TASK predicts that a missing nitrogen atom near the interface of Al0.25Ga0.75N coherently grown on GaN(0001) (4.2 Å into the GaN from interface 1, the Ga face, (0001), of GaN against Al0.25Ga0.75N, at a site bonded to 4 Ga) (remark: one site in one model; one charge is only metastable; the same calculation in HSE06 missed its lab check) has a thermodynamic charge transition level ε(+3/+1) referenced to the GaN valence band maximum of -0.03 eV and a thermodynamic charge transition level ε(+2/+1) referenced to the GaN valence band maximum of -0.11 eV.